Calculated properties

r2SCAN+rVV10 gives the reaction O-WF5* + AlHMe2 → O-WHF4* + AlMe2F (ligand swap with a co-reactant; following O-H* + WF6 → O-WF5* + HF; the grafted W is bonded to one O of the surface) on α-cristobalite SiO2(101) with 4.9 single silanols per nm² (1.63 nm² cell) a length of the new W-H bond in the product of 1.70 Å.